compound  system  method  remark  segregation energy at the most stable site, relative to a substitutional site in bulk Al3Sc (negative = favorable segregation) [eV]
W substituting for Sc at the coincidence interface of Al3Sc(111) with N-terminated WC-type TaN(0001)  solute coverage 1 atom per 0.87 nm², 1:4 coincidence cell, 0° rotation, TaN strained -1.6% and -1.6%  RPBE  not checked against measurements; an idealized interface, with no sites tried inside the TaN  -0.37
Al3Sc(111)/SiO2(0001) coincidence interface (α-quartz, O-terminated), Ni on Al site  solute coverage 1 atom per 0.87 nm², 3:4 coincidence cell, 30° rotation, SiO2 strained 1.7% and 1.7%  GGA-PBEsol  not checked against measurements; an idealized interface, with no sites tried inside the SiO2; the partner has distorted; a lower structure may exist; the solute relaxes over 1 Å off that site  -1.03